Simulation summary

crystal  space group  case  functional  remark  result
Fe4Ni3  I4/mmm  -3.6% uniaxial strain along [001]  PBEsol  doubtful: the average over energy may be far from the value at the Fermi level itself, and can even change the other way  near-Fermi-level density of states (DOS, window half-width ≈ 0.2 eV) 0.975 states/eV per atom
Ga2AlPAs2  P3m1  -  PBEsol+D3  -  electron effective mass 0.10 mₑ